First-principles data

With r2SCAN+rVV10, we obtain for a free-standing (001) slab of polar orthorhombic (Pca21) ZrO2 with 6 cation layers (polar axis c, with 2 × (O added as a peroxide) on each face per 27 Å² cell, faces named by its polarization as cut) (remark: not checked against measurements; the film left that phase as it relaxed, and what it became depends on the search) an average nearest-neighbour bond length in cation plane 1 starting from the polarisation's positive face of 2.116 Å, an average nearest-neighbour bond length in cation plane 2 starting from the polarisation's positive face of 2.137 Å, an average nearest-neighbour bond length in cation plane 3 starting from the polarisation's positive face of 2.139 Å, an average nearest-neighbour bond length in cation plane 4 starting from the polarisation's positive face of 2.139 Å, an average nearest-neighbour bond length in cation plane 5 starting from the polarisation's positive face of 2.137 Å and an average nearest-neighbour bond length in cation plane 6 starting from the polarisation's positive face of 2.116 Å. Calculations on a free-standing HfO2 slab (parent phase: antipolar orthorhombic Pbca, orientation: (001), cation layers: 6) (indexed on a 10.0 × 5.2 × 5.0 Å cell, at -3% biaxial strain, bare) with r2SCAN+rVV10 (remark: not checked against measurements) yield an avg. bond length (cation layer no. 1 from the surface, top/bottom avg.) of 2.048 Å, an avg. bond length (cation layer no. 2 from the surface, top/bottom avg.) of 2.107 Å and an avg. bond length (cation layer no. 3 from the surface, top/bottom avg.) of 2.107 Å.